According to r2SCAN meta-GGA, Ca2As [I4/mmm] has a net magnetization of 0.00 μB/atom.
At the r2SCAN meta-GGA level, Al2GaMn [I4/mmm, No. 139] shows a volume per atom of 14.6 Å^3/atom.